With DFT-r2SCAN, we obtain for Sr3CaO4 [Cmmm] a lowest optical phonon at the zone centre (negative if imaginary) of 110.0 cm⁻¹. With PET-MAD-S 1.6 (machine-learned potential), we obtain for KBrF2 [No. 166] an elastic constant C11 of 31.81 GPa, an elastic constant C12 of 13.53 GPa, an elastic constant C13 of 16.29 GPa, an elastic constant C33 of 30.37 GPa and an elastic constant C44 of -3.26 GPa. Calculations on Li2MgHgSb2 [P-4m2] with PET-OMAD-S (machine-learned potential) yield an energy of formation of -0.42 eV per atom. With DFT-PBEsol, we obtain for PtCoO2 [No. 166] (+1.2% biaxial strain in the (0001) plane) (remark: without LO-TO splitting) a top optical phonon of 709 cm⁻¹. Experiment gives unstrained PtCoO2 (delafossite, R-3m) a highest zone-centre phonon of 728 cm⁻¹ (A1g, highest of Raman-active modes only, Raman scattering). Calculations on HfPtSe3Te [No. 156] (+0.75% biaxial strain in the (0001) plane) with r²SCAN+D3(BJ) yield an energy relative to the unstrained cell of 1.314 meV/atom and a mean in-plane stress, positive in tension of 1.102 GPa. With DFT-PBEsol, we obtain for Ba2LaAsO6 [No. 225] a Poisson's ratio (Hill average) of 0.302, a longitudinal speed of sound in a polycrystal of 5.842 km/s, a transverse speed of sound in a polycrystal of 3.109 km/s and an elastic Debye temperature of 421.1 K. Calculations on Ba2Pd2SiGe5 [No. 38] with DFT-PBEsol yield a mean distance from Ge to its 4 nearest neighbours of 2.622 Å. With DFT-PBEsol, we obtain for SrNi2Al [No. 166] a lowest optical phonon at the zone centre (negative if imaginary) of 79.62 cm⁻¹, a resistivity from phonons at 300 K (in the basal plane) of 8.699 μΩ cm, a resistivity from phonons at 300 K (along c) of 61.05 μΩ cm, an electron-phonon coupling constant λ of 0.241 and an electrons' mean free path at 300 K of 10.39 nm. With DFT-PBEsol, we obtain for CaGeIn4O8 [R3m] a shear modulus (Hill average) of 37.06 GPa, a Young's modulus (Hill average) of 100.0 GPa, an elastic constant C11 of 197.3 GPa, an elastic constant C12 of 103.9 GPa and an elastic constant C13 of 68.68 GPa. With DD-RSH-CAM, we obtain for scheelite lutetium orthoniobate a calculated band gap of 6.79 eV. With DFT-HSE06, we obtain for Ag2Sc2S3Se [C2] (-1% biaxial strain in the (001) plane) a calculated smallest direct gap of 3.064 eV. With PET-OMAD-S (machine-learned potential), we obtain for SiSn [No. 186] (remark: without LO-TO splitting) a top optical phonon of 340 cm⁻¹. Calculations on Hg5Se4Te [No. 160] with r²SCAN-L yield a volume of 31.6 Å³ per atom. With DFT-r2SCAN, we obtain for Hg6S5Se [No. 12] a density of 9.298 g/cm³, a mean distance to the nearest neighbour of 2.734 Å, a lattice constant a of 6.820 Å, a lattice constant b of 11.79 Å, a lattice constant c of 6.808 Å and a β of the conventional cell of 109.6 °. With DFT-PBEsol, we obtain for SnPbGe4S2Te4 [Cm] (+3% biaxial strain in the (001) plane, other dimensions held) (remark: without LO-TO splitting) a top optical phonon of 200 cm⁻¹. With PET-OMAD-S (machine-learned potential), we obtain for Ca2BN2Cl [R-3m] (remark: without LO-TO splitting) a top optical phonon of 1743 cm⁻¹. Calculations on MnBeGeSiAs4 [No. 82] with LAK yield a largest spin moment on one atom of 4.257 μB. With DFT-HSE06, we obtain for 15R-zinc(II) sulfide [No. 160] (-4.5% uniaxial strain along [1-100]) a calculated band gap of 3.30 eV. In the lab, unstrained ZnS (sphalerite, F-43m) shows a band gap of 3.6 eV. Calculations on YAlN2 [No. 156] with rSCAN yield a volume of 14.1 Å³ per atom. With M06-2X, we obtain for Ga2Al4P3As3 [P-4m2] a calculated smallest direct gap of 4.189 eV. Calculations on BaSrZrNbO6 [No. 216] with DFT-PBEsol yield an energy of formation of -3.13 eV per atom. With DFT-r2SCAN, we obtain for Sc5BN6 [No. 10] a hole mass (harmonic mean over directions) of 0.406 m_e. With r²SCAN+D3(BJ)-ATM, we obtain for LiAg3TiSe4 [P-43m] a volume of 25.0 Å³ per atom. With AM05, we obtain for Sr2PN [No. 8] a density of states within about 0.4 eV of the Fermi level of 0.520 states/eV per atom. Calculations on SrPdAuSi2 [No. 119] (-1.2% uniaxial strain along [110]) with vdW-DF2 yield a volume of 21.2 Å³ per atom. With SCAN, we obtain for SnSiGe2 [P-4m2] (-1.5% biaxial strain in the (001) plane) a calculated band gap of 0.22 eV. With evGW@r²SCAN, we obtain for SrLa2S2F4 [I4/mmm] (+1% biaxial strain in the (001) plane, other dimensions held) a calculated band gap of 4.52 eV. Calculations on InGa3As2Sb2 [R3m] with DFT (LDA) yield a density of states within about 0.2 eV of the Fermi level of 0.033 states/eV per atom. With MS0, we obtain for BaRaZrSnO6 [No. 216] an energy of formation of -2.96 eV per atom. Calculations on Pt3Ag2Cu [No. 164] with DFT (LDA) yield a volume of 14.5 Å³ per atom. Calculations on B2NP [No. 26] (-3.6% biaxial strain in the (100) plane, other dimensions held) with DD-r²SCANH yield a calculated band gap of 1.37 eV. With DFT-HSE06, we obtain for VF4 [P21/c] a calculated band gap of 3.59 eV.